Simulation summary

Mg2CuAl, (0001)-oriented slab, ~13 Å thick, indexed on the ordered crystal's axes by HLE17 → calculated E_gap 0.00 eV
monoclinic ordered Mg0.25Zn0.75O [P2_1/m, No. 11], (010) surface plane, film thickness 7.5 Å by r²SCAN → surface energy γ 1.93 J/m^2
tetragonal Zr3Co2Zn [P4/mmm, No. 123], neutral V(Zn) defect, relative to the pure elements, supercell of 24 atoms by r²SCAN (remark: doubtful: the cells may be in different spin or electronic states, so their differences needn't come from the stated change) → formation energy -1.28 eV
orthorhombic CaPdO3 [Cmcm, No. 63], S(O) defect (5-fold site), 1 in every 30 substituted by DD-r²SCANH → calculated largest spacing between adjacent energy levels near the Fermi level 2.183 eV, calculated HOMO-LUMO gap 2.183 eV
cubic DyPd2Sn [Fm-3m, No. 225] by HSE → density of states within about 0.2 eV of the Fermi energy 1.738 states/eV per atom, spin polarisation near the Fermi level -77.84 %, maximum site-projected spin moment 5.077 Bohr magnetons [expt.: ordered moment = 6.7 μB (L2_1 (Heusler), for Dy)]
rhombohedral CdHgZn3Te5 [R3m, No. 160], (11-20) surface plane, film thickness 8.8 Å by GGA-PBEsol → valence band maximum below the vacuum level 5.16 eV
orthorhombic SiSe2 by HSE06+D3(BJ) → calculated largest spacing between adjacent energy levels near the Fermi level 2.453 eV, calculated HOMO-LUMO gap 2.453 eV [expt.: SiSe2 (phase not stated): band gap = 2.4 eV]
monoclinic Cr3MnO8 [Cm, No. 8] by r²SCAN → volume per atom 10.8 Å3/atom
trigonal Er2O2Se [P-3m1, No. 164] by HSE (remark: doubtful: the run may have ended in a false, metastable or unconverged electronic or spin state) → density of states within about 0.2 eV of the Fermi energy 1.366 states/eV per atom, spin polarisation near the Fermi level -99.96 %, maximum site-projected spin moment 2.901 Bohr magnetons
rhombohedral RhPd3As8 [R-3, No. 148] by GGA-PBEsol → C33 180.0 GPa, C44 59.50 GPa, Voigt-Reuss-Hill Poisson ratio ν_VRH 0.344, longitudinal sound velocity vl (polycrystalline) 4.975 km/s, polycrystalline transverse sound velocity 2.424 km/s, ΘD (elastic) 311.3 K
BaAg2Al [P63/mmc], (10-10) surface, 7.9 Å film by r²SCAN+SOC (remark: doubtful) → density of states within about 0.2 eV of the Fermi energy 0.694 states/eV per atom
hexagonal Sc2Mn3Fe [P6_3/mmc, No. 194], neutral Sc(Fe) defect, supercell size: 36 atoms by r²SCAN → mean radial displacement of the defect's first coordination shell (positive outward) 0.096 angstrom, maximum host-atom displacement 0.099 angstrom
orthorhombic Ag5In2Sn [Pmmm, No. 47], Zn(In) defect, dopant: Zn, 12.5% by r²SCAN → unit-cell parameter a 4.148 angstrom, length of lattice vector b 4.250 angstrom, c lattice constant 8.797 angstrom, ⟨dNN⟩ (dopant site, 12-fold coordination) 2.955 angstrom, relative variation of the volume per atom -1.438 %
tetragonal V7Pt [I4/mmm, No. 139], W(V) defect (next to 4 Pt and 10 V), 1 in every 28 substituted by PET-OMat-S (machine-learned potential) → substitutional energy 0.18 eV
trigonal ordered Sc4.5Al1.5N [P-3m1, No. 164], Cd(Al) defect (site 2 of 2), 1 in every 6 substituted by AM05 → density of states within about 0.4 eV of the Fermi energy 0.748 states/eV per atom
Sr2Pt5Ag5 [Pmmm], Al substituting for Pt (next to 5 Ag and 3 Pt), 1 in 10 by DFT-LDA (remark: doubtful: it includes the strain energy of another functional's geometry) → substitutional energy -1.10 eV
orthorhombic NbRu5 [Cmmm, No. 65] by optB88-vdW → density of states within about 0.2 eV of the Fermi energy 1.062 states/eV per atom
orthorhombic Cd2HgS3 [Cmc2_1, No. 36], (010) surface plane, film thickness 7.2 Å by vdW-DF2 (remark: doubtful: it includes the strain energy of another functional's geometry) → surface energy γ 0.38 J/m^2
triclinic InGaB2As4 [P1, No. 1], neutral V(Ga) defect, relative to the pure elements, supercell of 32 atoms by DFT-LDA (remark: doubtful: it includes the strain energy of another functional's geometry) → formation energy 2.26 eV
monoclinic Ta10W [C2/m, No. 12], (100) surface plane, film thickness 11.7 Å by r²SCAN → electron work function 3.58 eV
monoclinic TaPtS2Se2 [Cm, No. 8] by HSE06+D3(BJ) (remark: doubtful: it includes the strain energy of another functional's geometry) → formation energy -0.68 eV atom⁻¹
tetragonal Cu3Zn [I4/mmm, No. 139], Cd(Zn) defect, 1 in every 9 substituted by r²SCAN+D3(BJ)-ATM → density of states within about 0.4 eV of the Fermi energy 0.271 states/eV per atom
TiAu3Zn2 [P4/mmm], (110) surface, 8.6 Å film by r²SCAN+D3(BJ)-ATM → density of states within about 0.2 eV of the Fermi energy 0.471 states/eV per atom, maximum site-projected spin moment 1.234 Bohr magnetons
CsReCl6, (11-20)-oriented slab, around 14 Å in thickness, indices relative to the ordered structure's axes, outermost Cl exchanged for F by GGA-PBEsol → calculated E_gap 0.00 eV
FeIr2Ni [I-4m2] by GGA-PBEsol → bulk modulus B0 276 GPa
orthorhombic Ga2Al3As3Sb2 [Imm2, No. 44] by MS-B86bl → hole eff. mass (directional harmonic avg.) 0.178 m₀
trigonal W2MoAl3N6 [P3m1, No. 156], neutral V(W) defect (site 1 of 2), relative to the pure elements, supercell of 48 atoms by r²SCAN (remark: doubtful: the cells may differ in a second way, such as a distortion that only some of them made, so their differences needn't come from the stated change) → formation energy 1.79 eV
rhombohedral Ta2CrFe3 [R-3m, No. 166], neutral V(Cr) defect, relative to the pure elements, supercell of 24 atoms by PET-OMat-S (machine-learned potential) → formation energy 1.87 eV
TaNb5As2P4 [Cm], neutral As vacancy (site 2 of 2), 36-atom cell by r²SCAN → mean radial displacement of the defect's first coordination shell (positive outward) 0.003 angstrom, maximum host-atom displacement 0.054 angstrom
monoclinic NbV6Mo2 [C2/m, No. 12], (100) surface plane, film thickness 9.1 Å by r²SCAN+D3(BJ)-ATM+SOC → surface energy γ 3.21 J/m^2
tetragonal TaNb2C3 [P4/nmm, No. 129], (100) surface plane, film thickness 7.9 Å by HISS+SOC (remark: doubtful) → density of states within about 0.2 eV of the Fermi energy 0.226 states/eV per atom
monoclinic Nb4PdPt3Ge4 [Pm, No. 6] by PET-OMat-S (machine-learned potential) → formation energy -0.54 eV atom⁻¹